DFT results

SevenNet-l3i5 (machine-learned potential) run on orthorhombic Fe3PtPd2 (Cmmm, #65), neutral Pd vacancy defect, supercell size: 36 atoms, reference: pure elements finished: ΔEf = 2.14 eV
r²SCAN+D3(BJ)-ATM run on cubic Ti6Al2N (Fm-3m, #225), neutral Ti vacancy defect, supercell size: 36 atoms, reference: pure elements finished: ΔEf = 2.64 eV
vdW-DF2 run on monoclinic HgZnSSe (Cm, #8), neutral S-on-Se antisite (site 3 of 3), supercell size: 48 atoms, reference: pure elements (remark: doubtful: it includes the strain energy of another functional's geometry) finished: ΔEf = -0.62 eV
hybrid DFT (HSE06) run on MgPt4PdSb (P4/mmm), neutral Mg vacancy, 28-atom cell, from the pure elements (remark: doubtful: it includes the strain energy of another functional's geometry) finished: ΔEf = 4.12 eV
DFT-PBEsol run on Ti4MoSi3 (Cmmm), neutral O interstitial, 32-atom cell, from the pure elements finished: ΔEf = -3.51 eV
DFT (LDA) run on tetragonal ordered Ga0.4Al0.6P (I-4m2, #119), neutral Ga-on-Al antisite (site 2 of 2), supercell size: 50 atoms, reference: pure elements (remark: doubtful: it includes the strain energy of another functional's geometry) finished: ΔEf = 0.44 eV
SevenNet-0 (machine-learned potential) run on orthorhombic Ca2PdCuAl4 (Amm2, #38), neutral Ca vacancy defect (next to 10 Al and 3 Pd), supercell size: 32 atoms, reference: pure elements finished: ΔEf = 1.96 eV
DFT (r2SCAN) run on hexagonal Ta5Si3N (P6_3/mcm, #193), neutral Ta vacancy defect (8-fold site), supercell size: 36 atoms, reference: pure elements finished: ΔEf = 1.44 eV
r²SCAN+rVV10 run on Hf3Co (Cmcm), neutral Hf vacancy (15-fold site), 24-atom cell, Co-rich finished: ΔEf = 3.08 eV
DFT-PBEsol run on orthorhombic Rh2AgZn3 (Cmmm, #65), neutral Ag-on-Zn antisite (14-fold site), supercell size: 24 atoms, reference: pure elements finished: ΔEf = 1.23 eV
hybrid DFT (HSE06) run on HfZr4C5 (C2/m), neutral C vacancy (site 3 of 3), 30-atom cell, from the pure elements (remark: doubtful: it includes the strain energy of another functional's geometry) finished: ΔEf = 0.73 eV
hybrid DFT (HSE06) run on Au7Ag5 (C2/m), neutral Ag vacancy (next to 4 Ag and 8 Au), 36-atom cell, Au-rich (remark: doubtful: it includes the strain energy of another functional's geometry) finished: ΔEf = 0.68 eV
DFT (LDA) run on trigonal In5AlAs6 (P31m, #157), neutral As vacancy defect (site 3 of 3), supercell size: 36 atoms, reference: pure elements (remark: doubtful: it includes the strain energy of another functional's geometry) finished: ΔEf = 2.57 eV
AM05 run on monoclinic In4Ga3P6As (Cm, #8), neutral Ga-on-In antisite (site 4 of 4), supercell size: 42 atoms, reference: pure elements (remark: doubtful: it includes the strain energy of another functional's geometry) finished: ΔEf = -0.44 eV
MACE-MPA-0 (machine-learned potential) run on cubic K4Ta3NbO12 (Im-3m, #229), neutral Nb-on-Ta antisite, supercell size: 40 atoms, reference: pure elements finished: ΔEf = 1.12 eV
DFT-PBEsol run on Al3AsSb2 (I-4m2), neutral Sb-on-Al antisite (next to 2 As and 2 Sb), 54-atom cell, from the pure elements finished: ΔEf = 1.70 eV
rVV10 run on monoclinic NbCo2Te3 (P2_1/m, #11), neutral Co vacancy defect (9-fold site), supercell size: 24 atoms, reference: pure elements finished: ΔEf = 0.35 eV
PET-OMat-S (machine-learned potential) run on tetragonal Ti2Al (I4/mmm, #139), neutral Al vacancy defect, 27-atom supercell, Ti-rich conditions finished: ΔEf = 1.19 eV
HSE06+D3(BJ) run on monoclinic SbSeCl (P2_1/m, #11), neutral Se vacancy defect, supercell size: 24 atoms, reference: pure elements (remark: doubtful: it includes the strain energy of another functional's geometry) finished: ΔEf = 1.11 eV
DFT (LDA) run on tetragonal Ca5Mg4Al (P4/mmm, #123), neutral Ca-on-Al antisite, supercell size: 40 atoms, reference: pure elements (remark: doubtful: it includes the strain energy of another functional's geometry) finished: ΔEf = 0.44 eV
DFT (r2SCAN) run on trigonal Ga3AlNP3 (P3m1, #156), neutral Al-on-Ga antisite (next to 3 N and 1 P), supercell size: 32 atoms, reference: pure elements finished: ΔEf = -1.17 eV
MACE-MPA-0 (machine-learned potential) run on tetragonal FeNi7 (I4/mmm, #139), neutral Fe vacancy defect, 32-atom supercell, Fe-rich conditions finished: ΔEf = 1.98 eV
WC run on monoclinic ordered GeSe0.25Te0.75 (Cm, #8), neutral Te interstitial, supercell size: 24 atoms, reference: pure elements (remark: doubtful: it includes the strain energy of another functional's geometry) finished: ΔEf = 2.08 eV
DFT (r2SCAN) run on tetragonal MgAg2SiS4 (I-42m, #121), neutral Ag-on-Mg antisite, supercell size: 32 atoms, reference: pure elements finished: ΔEf = 3.27 eV
DFT-PBEsol run on rhombohedral Ta2PdC (R-3m, #166), neutral Ta vacancy defect, supercell size: 28 atoms, reference: pure elements finished: ΔEf = 3.44 eV
hybrid DFT (HSE06) run on orthorhombic Ta2Nb6AsP7 (Amm2, #38), neutral Nb vacancy defect (site 4 of 4), supercell size: 32 atoms, reference: pure elements (remark: doubtful: it includes the strain energy of another functional's geometry) finished: ΔEf = 4.75 eV
PET-OMat-S+D3(BJ) (machine-learned potential) run on Nb2AsP (P1), neutral Nb vacancy (site 1 of 4), 24-atom cell, from the pure elements finished: ΔEf = 3.90 eV
DFT (r2SCAN) run on monoclinic Sr3YPd8 (Cm, #8), neutral Pd vacancy defect (site 1 of 4), supercell size: 36 atoms, reference: pure elements finished: ΔEf = 1.90 eV
rVV10 run on trigonal TaNbW2S8 (P3m1, #156), neutral W vacancy defect (site 2 of 2), supercell size: 36 atoms, reference: pure elements finished: ΔEf = 4.82 eV
PET-OMAD-S (machine-learned potential) run on monoclinic V11Ir (C2/m, #12), neutral vanadium vacancy defect (site 2 of 5), 24-atom supercell, V-rich conditions finished: ΔEf = 2.68 eV
DFT-PBEsol run on monoclinic SnGe5SSe5 (Pm, #6), neutral Se vacancy defect (site 5 of 5), supercell size: 24 atoms, reference: pure elements finished: ΔEf = 2.42 eV
r²SCAN+SOC run on La2Ni4P3 (I-4m2), neutral La vacancy, 36-atom cell, from the pure elements (remark: doubtful: it includes the strain energy of another functional's geometry) finished: ΔEf = 4.66 eV